DFT results

a-HfO2 with an OH site density of 6.7 sites/nm², reaction O-[C3H9Si]* + Hf(NMe2)4 → O-Hf(NMe2)3* + [C3H9Si]NMe2 (Hf(NMe2)4 = tetrakis(dimethylamido)hafnium) at a full inhibitor layer of methoxytrimethylsilane (bound by SiMe3(OMe) + H* → SiC3H9* + CH4O; 2.5 per nm²), surface cell area 1.19 nm² by r²SCAN+rVV10 (remark: an unconfirmed saddle; one patch of a glass that a learned potential made; other bonds change too) => atoms-in-molecules (AIM) charge of the reacting O atom at the transition state -1.54 e, atoms-in-molecules (AIM) charge of the reacting Si atom at the transition state 2.94 e, atoms-in-molecules (AIM) charge of the reacting Hf atom at the transition state 2.47 e, atoms-in-molecules (AIM) charge of the reacting N atom at the transition state -1.28 e
α-quartz SiO2(0001) at a coverage of 9.7 F nm⁻², etch step (*O)SiF3 + HCl(g) → *OH + SiClF3(g) (HCl breaking the last Si-O back bond; once the site has reacted with 1 HF), cell area 1.44 nm² by r²SCAN+rVV10 (remark: charges from the smooth valence density) => Bader effective charge of the reacting O atom at the reaction's saddle point -1.55 e, Bader effective charge of the reacting Si atom at the reaction's saddle point 3.25 e, Bader effective charge of the reacting Cl atom at the reaction's saddle point -0.61 e, Bader effective charge of the reacting H atom at the reaction's saddle point 0.58 e